Within r²SCAN+SOC, the (100) surface of TiCuGeSi (P4/nmm) (10.8 Å film) is found to have a density of states within about 0.2 eV of the Fermi level of 0.605 states/eV per atom.